Computed values

- Cu$_6$Cd$_5$PdAl$_6$S$_{18}$ (Cm): r2SCANh net moment 0.00 μB/atom
- zinc selenide (P$\bar{3}$m1): r²SCAN net moment 0.00 μB/atom
- Ni$_9$Ir$_2$Zn (P$\bar{3}$m1): r²SCAN net moment 0.69 μB/atom
- HfNb$_5$Ge$_6$Sb$_5$Te (P4mm): r²SCAN net moment 0.00 μB/atom
- Cs$_3$AlO$_3$ (C2/m): r²SCAN net moment 0.00 μB/atom
- Zr4Pt5Sn4 (P-43m): r²SCAN net moment 0.00 μB/atom
- PbTcO3 (R-3c): r²SCAN net moment 0.00 μB/atom
- germanium monosulfide (Pmn2$_1$): r2SCAN+rVV10 net moment 0.00 μB/atom
- TlGa$_{25}$SbAs$_{25}$ (R3): r2SCANh net moment 0.00 μB/atom
- NaV$_2$O$_4$F (Pmmn): HSE06 net moment 0.00 μB/atom
- coesite (SiO2) (C2/c): r²SCAN net moment 0.00 μB/atom
- LaNiGe$_3$ (I4mm): r²SCAN net moment 0.00 μB/atom